At the r2SCAN level, BaCu<sub>2</sub>In [R-3m, no. 166] (fixed BaPt<sub>2</sub>In cell) (remark: doubtful) shows a Drude plasma energy (along c) of 2.294 eV and a resistivity times mean free path, ρλ (along c) of 38.01 10⁻¹⁶ Ω m². According to LDA, AlCrMnW [F-43m, no. 216] has a net moment of 0.4 μB/atom. At the HSE06 level, CsH<sub>2</sub>I [Pmmn, no. 59] (biaxially strained by +2.4% in the (001) plane) shows a calculated band gap of 5.4 eV. At the PBEsol level, GaB2NSb2 [P3m1] shows an energy of formation of 0.2 eV/atom.